Simulation summary

Formula & System & Method & Remark & Segregation energy from a substitutional site in bulk Rh (negative if bound) [eV] \\
\hline
Cu at the fcc Rh Σ5 (210)[001] symmetric tilt GB & substitutional at a Rh site 3.6 Å from the GB plane, one solute per 0.81 nm² & DFT-r2SCAN & this method missed its lab check & -0.13 \\